Formula  Case  Method  Remark  Result
SiHCl₃ on the bare TiN(100) surface  not dissociated, surface concentration 0.86E14 cm-2  r2SCAN+rVV10  at best metastable, as a reacted form is lower in r2SCAN+rVV10  shortest Cl(adsorbate)-Ti(surface) bond length 2.58 angstrom; shortest H(adsorbate)-Ti(surface) bond length 2.16 angstrom; shortest Si(adsorbate)-N(surface) bond length 1.72 angstrom; maximum change in Si–Cl bond length upon adsorption 0.237 angstrom; maximum change in Si–H bond length upon adsorption 0.073 angstrom
Cl adatom on Si/Ti-terminated Ti₅Si₃(0001)  -  rev-vdW-DF2  the program warned about an electronic state  shortest adsorbate-to-substrate Cl–Ti bond distance 2.50 angstrom
single Cl atom on clean rutile-phase TiO₂(110)  adsorbate loading of 0.87 per nm²  r2SCAN+rVV10  a self-trapped state could be lower; the gap nearly closes, so it's sensitive to the cell and method; a bond of the surface opens  shortest Cl(adsorbate)-Ti(surface) bond length 2.21 angstrom
TiCl₄ adsorbate on a clean TiSi₂(001) substrate (C54 phase)  coverage 0.64 per nm², reacted: split into TiCl3 (on Si and Ti) and Cl (on Ti), 1 Ti-Cl bond opened  optB88-vdW  the thin slab distorts; the surface is metastable, as it has a lower form  shortest Cl(adsorbate)-Ti(surface) bond length 2.28 angstrom
HCl adsorbed on the clean Ti(0001) surface  coverage 0.84 per nm², reacted: split into Cl (on Ti) and H (on Ti), 1 Cl-H bond opened  vdW-DF2  -  shortest Cl(adsorbate)-Ti(surface) bond length 2.57 angstrom